Computed values

1. hydroxylated α-cristobalite SiO₂(101) with 4.9 single silanols per nm², etch step (*CH2)2(*O)SiF + HF(g) + HF(g) → (*CH2)(*O)SiF2 + *CH3 + HF(g) (HF breaking the Si-C back bond, with a second HF as the proton's relay; CH2 in place of two of the site's O neighbours), A = 1.63 nm² per surface cell: transition-state theory on ωB97M-V//r2SCAN+rVV10 with a CCSD(T) cluster correction (remark: r2SCAN+rVV10 missed its lab check on barriers) log10 of the rate constant of crossing the barrier in s⁻¹ (from the adsorbed state, 25 °C) -34.3, log10 of the rate constant of crossing the barrier in s⁻¹ (from the adsorbed state, 250 °C) -14.3, log10 of the rate constant of crossing the barrier in s⁻¹ (from the adsorbed state, 600 °C) -3.7
2. isolated neutral Si–Cd diatomic system, lowest electronic state found, relative to the separated-atom limit: scalar-relativistic ωB97M-V (remark: not checked against measurements) interaction energy (0.5 Å apart) 1253.3 eV, interaction energy (0.6 Å apart) 723.1 eV, interaction energy (0.7 Å apart) 446.3 eV, interaction energy (0.8 Å apart) 281.6 eV, interaction energy (0.9 Å apart) 173.0 eV, interaction energy (1 Å apart) 107.6 eV
3. TiAl (P4/mmm), H migration by the interstitial mechanism, no tunneling, in the fastest direction, within the (001) plane, under 1 bar of H2, as if the solution stayed dilute and no compound formed: RPBE + harmonic transition-state theory on rescaled r2SCAN geometries and vibrations (remark: not checked against measurements; run without spin, though r2SCAN would give the crystal moments) log10 of the permeability in atoms/(m s) (100 °C) 11.1, log10 of the permeability in atoms/(m s) (400 °C) 14.7, log10 of the permeability in atoms/(m s) (800 °C) 16.3
4. isolated neutral K–Cu diatomic system, lowest electronic state found, relative to the separated-atom limit: scalar-relativistic CCSD(T) (remark: not checked against measurements) interaction energy (1.8 Å apart) 1.695 eV, interaction energy (2 Å apart) 0.146 eV, interaction energy (2.2 Å apart) -0.724 eV
5. cubic Zr₃Au₂Al (Fd3̄m), r2SCAN-relaxed structure: r2SCAN with spin–orbit coupling product ρλ of resistivity and mean free path (constant mean free path) 33.6 ×10⁻¹⁶ Ω m²
6. tetragonal Nb₄N₅ (I4/m), r2SCAN-relaxed structure: HSE06 + Boltzmann transport with a constant mean free path (remark: the same calculation in r2SCAN missed its lab check; so anisotropic that a polycrystal's value can lie far from the mean) ordinary weak-field Hall coefficient at 295 K (negative if electron-like) (field along a) -2.49 ×10⁻¹⁰ m³/C, ordinary weak-field Hall coefficient at 295 K (negative if electron-like) (field along c) -15.2 ×10⁻¹⁰ m³/C, ordinary weak-field Hall coefficient at 295 K (negative if electron-like) (averaged over directions) -6.73 ×10⁻¹⁰ m³/C
7. isolated slab with 8 metal-atom layers built from bulk ferroelectric Pca21 ZrO₂ in the (110) orientation, polar c axis, 1×2 supercell, clean surfaces: LDA on r2SCAN+rVV10 geometries (remark: not checked against measurements) surface energy (mean of both faces) 1.72 J/m², energy relative to the bulk monoclinic (P21/c) phase 539.3 meV per cation, energy of the crystal that it was cut from relative to the bulk monoclinic (P21/c) phase 40.1 meV per cation, magnitude of the difference between its faces' vacuum levels 0.00 eV
8. orthorhombic TiSi (Pnma), 0.2 at% Ti above stoichiometry: PBEsol + dilute-defect thermodynamics (remark: the same calculation in r2SCAN missed its lab check on diffusion in compounds) effective activation energy at 300 °C of diffusion by the Si vacancy, formation plus migration (along b) 1.42 eV, effective activation energy at 300 °C of diffusion by the Ti vacancy, formation plus migration (along b) 7.11 eV, effective activation energy at 300 °C of diffusion by the Ti antisite-vacancy pair, formation plus migration (along b) 1.31 eV, effective activation energy at 300 °C of diffusion by the divacancy, formation plus migration (along b) 5.23 eV, effective activation energy at 300 °C of diffusion by the Si interstitial, formation plus migration (along b) 7.42 eV
9. gas-phase reaction [Al(nPr)3]2 → 2 Al(nPr)3: a collision-limit estimate on ωB97M(2)//PBE0-D3(BJ) (remark: not checked against measurements) log10 of an upper bound on the high-pressure rate constant in s⁻¹ (200 °C) 10.8, log10 of an upper bound on the high-pressure rate constant in s⁻¹ (300 °C) 12.3
10. clean Si(100)-p(2×2) asymmetric-dimer surface after addition of 13.5 F/nm², one impact of a neutral 25 eV Ar atom, incident along the normal, on a line that passes 1.99 Å from F 0.9 Å above the top and 1.23 Å from F 0.2 Å below the top, slab at 0 K: RPBE on r2SCAN geometries (remark: not checked against measurements; one trajectory, not a mean) lasting energy change (of the relaxed slab and whatever left it, at rest, over the untouched slab and the free projectile) 4.16 eV
11. monoclinic HfZrO₄ (Pc), oxygen divacancy, polar orthorhombic phase, Hf and Zr in alternate (001) planes, charge -1, spin 1/2, on the O site with 2 Hf and 2 Zr at a mean 2.19 Å and the O site with 2 Hf and 2 Zr at a mean 2.19 Å, about C1 symmetry, nucleus: Zr with 6 O at 2.09 to 2.33 Å, 3.44 Å from the atom with the most spin: PBEsol on HSE06 geometries (remark: hardly checked against measurements for such a metal; this charge is never the stable one; the orbital term is left out, and may be large; the isotropic part lacks core polarization) axial ⁹¹Zr hyperfine coupling b (A∥ = a + 2b) 2.40 MHz
12. a shorted capacitor of tetragonal (P4mm) KNbO3 (001) between Rh-ended RhAl(001) electrodes, 17 cation planes thick, ending in NbO2, CsCl-type RhAl strained to fit the film, abrupt single-domain model, at the interface that the polarization points toward: r2SCAN+rVV10 (remark: not checked against measurements; the electrode is strained by up to 5.6%) distance from the film's outermost cations to the electrode's first plane 2.03 Å, buckling of the electrode's first plane 0.00 Å, Bader charge of the nearer half of the electrode 0.05 e/nm², mean Bader charge of the film's outermost O -1.16 e, greatest height of the film's O beyond its outermost cations -0.08 Å
13. one Ca interstitial in carbon-doped oxide (SiCOH) with a methyl-to-Si ratio of 1/3, net charge +1, Fermi energy at midgap, cell average over ground-state sites: r2SCAN (remark: not checked against measurements; the glass is a bond-switching model) solution energy (against bulk Ca) -0.38 eV, solution energy (against a free Ca atom) -2.48 eV
14. gas-phase reaction [ZnCl2]2 → 2 ZnCl2: r2SCAN-D4//PBE0-D3(BJ) (remark: not checked against measurements) dissociation enthalpy at 298 K 90.2 kJ/mol
15. adsorbate-free Ni(111) surface, ordered monolayer of the thiol C2H6S (R-SH → RS* + ½ H2, R = ethyl), grafting density 3.85 molecules/nm², 1 per simulation cell: BEEF-vdW on rev-vdW-DF2 geometries (remark: not checked against measurements; uncertain by about 0.2 μB) change in the ferromagnetic slab's spin moment on coating -0.4 μB per molecule
16. C (Fd-3m), coherent twin boundary on (111), under 3% tensile strain along the plane's normal, counting the work against that constant stress: HSE06 on r2SCAN geometries (remark: not checked against measurements) fault energy 47.6 mJ/m²
17. P63mc ZnO containing 1.2×10²¹ cm⁻³ of F_O substitutional defects (2.78% of O sites), periodic dopants in charge state q = 0, undoped lattice parameters from r2SCAN, w/o SOC: HSE06 on r2SCAN geometries (remark: not checked against measurements) number of free electrons per dopant 1, computed band gap of the undoped host 2.514 eV
18. W(110) (clean surface), reaction Hf(NMe2)4 → Hf(NMe2)3* + NMe2* (Hf(NMe2)4 = tetrakis(dimethylamido)hafnium) at a full inhibitor layer of trichloro(propyl)silane (bound by Si(nPr)Cl3 → SiC3H7* + 3 Cl*; 1.3 per nm²), 1.48 nm² slab cell, gas phase at 10 Pa: transition-state theory on r2SCAN+rVV10 (remark: not checked against measurements; from a constrained structure, not a true saddle; the inhibitors move aside, over an unknown barrier; the product can fall back, so it assumes a further step that takes 1 s; with estimated vibrations) log10 of the net rate per site in s⁻¹, ignoring competing reactions (150 °C) 4.0, log10 of the net rate per site in s⁻¹, ignoring competing reactions (250 °C) 0.2, log10 of the net rate per site in s⁻¹, ignoring competing reactions (350 °C) -2.9
19. gas-phase reaction Co(hfac)2 → Co(hfac) + hfac, hfac: hexafluoroacetylacetonato: PBE0-D3(BJ) Co-O distance to the leaving ligand in the reactant 1.933 Å, total Wiberg-Mayer bond order to the leaving ligand 0.60, Bader charge on the leaving ligand in the reactant -0.72 e, electronic dissociation energy to unrelaxed fragments 508 kJ/mol
20. isolated neutral Li–Lu diatomic system, lowest state found, φ defined by V(r) = (Z_1Z_2e²/4πε_0r)φ(r): scalar-relativistic r2SCAN (remark: not checked against measurements) screening function (0.4 Å apart) 0.0875, screening function (0.45 Å apart) 0.0706, screening function (0.5 Å apart) 0.0572, screening function (0.6 Å apart) 0.0387, screening function (0.7 Å apart) 0.0273, screening function (0.8 Å apart) 0.0198
21. Al₂O₃ on (110)-oriented In₀.₅Ga₀.₅As, mean line of the regular In atoms inside the In0.5Ga0.5As in a stack: PBEsol ΔSCF on HSE06 geometries (remark: one small model of the interface; the alloy is an ordered stand-in) difference of the In 3d binding energy from that of gaseous InCl3 (the solid's counted from the valence band maximum of In0.5Ga0.5As, and the gas's from the vacuum level) -9.02 eV
22. reaction Mo(CH3NCH2)* → Mo* + CH3NCH2* on Mo/N-terminated β-Mo2N(001): rev-vdW-DF2 (remark: the barrier may be too low, as DFT didn't follow the whole path) Mo-N distance in the transition state (breaking bond) 2.91 Å, magnitude of the transition state's imaginary frequency (rigid slab) 53 cm-1, net Bader charge on the adsorbate in the transition state -0.69 e, zero-point correction to the forward barrier -0.05 eV
23. a-InZnO (In:Zn = 1:1), O atom (bonded to 1 In and 3 Zn at 1.96 to 2.17 Å), defect-free, melt-quenched sample 2: r2SCAN (remark: such values missed their lab check; a learned potential made the glass; the sign means little, as η is near 1) quadrupole coupling C_Q of ¹⁷O 2.16 MHz, field-gradient asymmetry η 0.99
24. orthorhombic Lu₄Ni₁₃C₄ (Cmmm), r²SCAN geometry, c < a < b setting: HSE06 + Boltzmann transport with a constant relaxation time (remark: the same calculation in r2SCAN missed its lab check on Hall coefficients for a constant mean free path; a component's sign depends on the scattering that is assumed) ordinary weak-field Hall coefficient at 295 K (negative if electron-like) (field along a) 7.13 ×10⁻¹⁰ m³/C, ordinary weak-field Hall coefficient at 295 K (negative if electron-like) (field along b) 11.3 ×10⁻¹⁰ m³/C, ordinary weak-field Hall coefficient at 295 K (negative if electron-like) (field along c) 1.41 ×10⁻¹⁰ m³/C, ordinary weak-field Hall coefficient at 295 K (negative if electron-like) (averaged over directions) 6.61 ×10⁻¹⁰ m³/C
25. a 6-atom W cluster on bare α-Al2O3(0001), lowest form found, unreacted with the surface: HSE06+D3(BJ)//r2SCAN+rVV10 (remark: the same calculation in r2SCAN+rVV10 missed its lab check) binding energy per atom against isolated adatoms (positive if bound) 3.05 eV, binding energy per atom against free atoms (positive if bound) 5.25 eV, energy to split into adsorbed clusters of 4 and 2 atoms 4.92 eV
26. orthorhombic TiSi₂ (Fddd), C54 structure, axes b < a < c, in compression along [010], other stresses relaxed: PBEsol true compressive stress (at 12% compressive strain) 47.7 GPa
27. hexagonal MgAuGa (P6̄2m), r2SCAN-relaxed structure: HSE06 + Boltzmann transport with a constant relaxation time (remark: the same calculation in r2SCAN missed its lab check on Hall coefficients for a constant mean free path; the mean Hall coefficient's sign depends on the scattering that is assumed) ordinary weak-field Hall coefficient at 295 K (negative if electron-like) (field along a) 0.928 ×10⁻¹⁰ m³/C, ordinary weak-field Hall coefficient at 295 K (negative if electron-like) (field along c) 3.07 ×10⁻¹⁰ m³/C, ordinary weak-field Hall coefficient at 295 K (negative if electron-like) (averaged over directions) 1.64 ×10⁻¹⁰ m³/C
28. reaction Cu(P(CH3)3)(Cp)* + O* → Cu(cyclo[CCHCHCHCH])(P(CH3)3)* + OH* on Cu(111): rev-vdW-DF2 C-H distance in the transition state (breaking bond) 1.44 Å, H-O distance in the transition state (forming bond) 1.25 Å, magnitude of the transition state's imaginary frequency (rigid slab) 1483 cm-1, net Bader charge on the adsorbate in the transition state -0.86 e, zero-point correction to the forward barrier -0.16 eV
29. a-InGaZnO₄ (6.9 OH/nm²), C atom (in C6H18HfN3; bonded to 3 H and N; C-N 1.45 Å; one of 5 alike) of the adsorbed product of the step O-H* + Hf(NMe2)4 → O-Hf(NMe2)3* + HNMe2, areal coverage of 0.86 per square nanometer: r2SCAN ΔSCF on r2SCAN+rVV10 geometries (remark: not checked against measurements; one small patch, and a learned potential made the glass; the surface is metastable, as it has a lower form; the product may have lower forms) core-level C 1s binding-energy shift (relative to C bonded to 3 H and N in gaseous Hf(NMe2)4) -1.00 eV, initial-state part of the C 1s shift (relative to C bonded to 3 H and N in gaseous Hf(NMe2)4) 0.15 eV, final-state (screening) part of the C 1s shift (relative to C bonded to 3 H and N in gaseous Hf(NMe2)4) -1.15 eV
30. B2 RhAl (Pm-3m): PBEsol (remark: not checked against measurements) squared Drude plasma energy 24.2 eV²
31. Al_i in amorphous AlN, in the 0 charge state, mean over the most stable site of each cell: r2SCAN (remark: not checked against measurements; a learned potential made the glass; charge or spin leaves the guest in some cells) solution energy (against bulk Al) 0.99 eV, solution energy (against a free Al atom) -2.59 eV
32. Mo(110) (clean surface), bis(diethylamino)silane adsorbed on a full inhibitor layer of aniline (bound by aniline → C6H6N* + ½ H2; 2.6 per nm²), 1.54 nm² slab cell, gas phase at 10 Pa: transition-state theory on optB88-vdW//r2SCAN+rVV10 (remark: not checked against measurements; with estimated vibrations) log10 of the equilibrium fractional coverage by the intact molecule, ignoring reactions (250 °C) -6.9